Simulation summary

crystal  system  method  remark  Ir 4f7/2 BE (vs. EF, one-point calibration to experiment) [eV]  XPS chemical shift of Ir 4f7/2 from the substrate component [eV]  initial-state contribution to the substrate-referenced iridium 4f7/2 binding-energy shift [eV]  screening component of the substrate-referenced iridium 4f7/2 binding-energy shift [eV]
bare Ir(111) surface  surface Ir atom (bonded to 9 Ir, and to C of the adsorbate; 0.1 Å above the adsorbate-free surface's top heavy atom) beside the adsorbed product of the step NMe2* → MeN=CH2* + H* (earlier: NMe2 is adsorbed alone), coverage 0.98 per nm²  r²SCAN ΔSCF on r²SCAN+rVV10 geometries  its lab check passed, but had no case like this; the product may have lower forms  60.51  -0.30  -0.44  0.14